Ga2AlB2P5 in R3m, R3m order with 29% unlike pairs by PET-OMAD-S (machine-learned potential) → energy measured from that of the R3m ordering with an unlike-pair fraction of 14% 7.388 meV/atom